DFT results

tetragonal MgHfN2 (I41/amd, no. 141), (101) face, MgN-terminated, with HfN beneath, from the bulk band edges by HSE06 => EA 2.84 eV
orthorhombic Cu2ZnSnSe2S2 (Fmm2, no. 42), (100) face, Cu2S2-terminated, with ZnSnSe2 beneath, from the bulk band edges by r2SCAN => EA 5.41 eV
monoclinic C16H14N2O4Pb (C2/c, no. 15), (010) face, terminated by 2 O, with 2 H beneath, from the bulk band edges by r2SCAN+rVV10 => EA 4.05 eV
orthorhombic Zn3WN4 (Pmn21, no. 31), (001) face, terminated by 3 N, with Zn3W beneath, from the bulk band edges by r2SCAN => EA 3.59 eV
orthorhombic BaAgScSe2S (Cmcm, no. 63), (001) face, terminated by a half layer of BaAgS, with Se beneath, from the bulk band edges by r2SCAN => EA 2.83 eV
monoclinic zinc phosphorus trisulfide (Zn2P2S6) (C2/m, no. 12), (001) face, terminated by 3 S, with P beneath, from the bulk band edges by HSE06 => EA 3.54 eV
hexagonal GST-147 (P-3m1, no. 164), (0001) face, Te-terminated, with Sb, Te and Sb beneath, from the bulk band edges by r2SCAN+rVV10 => EA 4.29 eV
BaGe2O5 (Cmce), (001) surface, ending in Ba over 2 O, from the bulk band edges by HSE06 => EA 1.90 eV
monoclinic Sr2ZnBiN (P21/m, no. 11), (100) face, N-terminated, with 2 Sr beneath, from the bulk band edges by HSE06 => EA 1.42 eV
tetragonal Cd3BeTe4 (I-42m, no. 121), (110) face, Te-terminated, with 2 Cd beneath, from the bulk band edges by HSE06 => EA 3.60 eV
tetragonal Hf2Pt2InSb (I-42d, no. 122), (101) face, terminated by a half layer of Pt, with HfSb beneath, from the bulk band edges by r2SCAN => EA 3.37 eV
delafossite AgRhO2 (R-3m), (0001) surface, ending in O over Rh, from the bulk band edges by r2SCAN => EA 6.49 eV
rhombohedral NiPtO3 (R-3, no. 148), (0001) face, Ni-terminated, with 3 O beneath, from the bulk band edges by r2SCAN+U => EA 3.26 eV
Bi14MoO24 (P1), (1-11) surface, ending in BiO over Bi2O2, from the bulk band edges by r2SCAN => EA 2.25 eV
monoclinic AgVP2O7 (P21/c, no. 14), (10-1) face, terminated by O (out of PO), with O, P (out of PO), O, O, P, 3 O, AgV, AgV, 3 O, P, O, O and PO beneath, from the bulk band edges by HSE06 => EA 4.44 eV
orthorhombic germanium difluoride (GeF2) (Pnma, no. 62), (211) face, terminated by a half layer of F, with F, a half layer of Ge, a half layer of F and F beneath, from the bulk band edges by HSE06 => EA 2.85 eV
monoclinic AgCuIn2Te2Se2 (C2, no. 5), (20-1) face, Se-terminated, with AgIn beneath, from the bulk band edges by HSE06 => EA 4.71 eV
AgBiFe2O6(O2) (P1), (-112) surface, ending in Ag over O, from the bulk band edges by HSE06 => EA 5.42 eV
monoclinic BaSnGeO5 (C2/c, no. 15), (110) face, O-terminated, with Ba beneath, from the bulk band edges by r2SCAN => EA 4.38 eV
tetragonal silver hexafluorotantalate (AgTaF6) (P42/mcm, no. 132), (102) face, F-terminated, with F and F beneath, from the bulk band edges by r2SCAN => EA 3.90 eV
orthorhombic K3LiP2O7 (C2221, no. 20), (001) face, terminated by a half layer of K, with O beneath, from the bulk band edges by r2SCAN => EA -0.66 eV
trigonal BaCa2Te3 (P-3m1, no. 164), (10-10) face, terminated by a half layer of BaTe, with CaTe beneath, from the bulk band edges by r2SCAN+rVV10 => EA 2.69 eV
Ba2Bi2O2Se3 (C2/m), (001) surface, ending in half a plane of Se over Bi, Se and O, from the bulk band edges by r2SCAN+rVV10 => EA 3.52 eV
monoclinic BaHf2O5 (C2/m, no. 12), (100) face, O-terminated, with HfO beneath, from the bulk band edges by r2SCAN => EA 1.44 eV
hexagonal AlRhO3 (P63/mmc, no. 194), (10-11) face, terminated by a half layer of Rh, with 2 O beneath, from the bulk band edges by r2SCAN => EA 3.40 eV
rhombohedral CsTbS2 (R-3m, no. 166), (10-14) face, S-terminated, with CsTb beneath, from the bulk band edges by r2SCAN+rVV10 (remark: 4f levels left out) => EA 2.28 eV
Cs3NaMo2O8 (P-3m1), (0001) surface, ending in half a plane of Na over Cs, from the bulk band edges by HSE06 => EA -0.06 eV
layered perovskite calcium pyroniobate (P21, no. 4), (100) face, O-terminated, with Nb, O and NbO beneath, from the bulk band edges by r2SCAN => EA 3.06 eV
LaSi2P6 (Cmc21), (130) surface, ending in P (out of LaSiP2) over P, 3 P, LaSiP (out of LaSiP2) and LaSiP, from the bulk band edges by r2SCAN => EA 3.96 eV
Cu4ZnFeGe2S8 (Amm2), (102) surface, ending in ZnGeS2 over Cu2S2, from the bulk band edges by r2SCAN => EA 4.43 eV
orthorhombic Bi3RuO7 (C2221, no. 20), (001) face, terminated by 2 O, with BiRu beneath, from the bulk band edges by r2SCAN => EA 4.95 eV
trigonal CaZn7O8 (P3m1, no. 156), (10-10) face, Zn2O-terminated, with O beneath, from the bulk band edges by r2SCAN => EA 4.99 eV